Calculated properties

Compound, Symmetry, Method, Formation energy [eV per atom]
Ca3Ti2Ir2O12, Pm, r2SCAN+rVV10, -2.47
Sc2RuZn5, Pn-3m, r2SCAN, -0.27